First-principles data

Compound; Symmetry; Case; Functional; Remark; Result
α-quartz SiO2; P3221; Re on Si's site, charge +2, spin 1/2, about C2 symmetry; r2SCAN on HSE06 geometries; -; "net spin on all the O atoms 0.35 electrons; net spin on all the Re atoms 0.64 electrons; net spin on all the Si atoms 0.01 electrons"
monoclinic ZrO2; -; Te(O), net charge +1, electron spin 1/2, host O site with 3 bonds to Zr averaging 2.09 Å, symmetry close to C1; r2SCAN on HSE06 geometries; this charge is never the stable one; "net spin on all the O atoms 0.42 electrons; net spin on all the Te atoms 0.43 electrons; net spin on all the Zr atoms 0.15 electrons"
rutile (TiO2); -; vanadium atom occupying a Ti lattice site, q = 0, S = 1/2, approximately C_2v symmetry; DD-PBE0 on HSE06 geometries; its structure isn't quite that of the measured centre; "net spin on all the O atoms -0.01 electrons; net spin on all the Ti atoms 0.06 electrons; net spin on all the V atoms 0.95 electrons"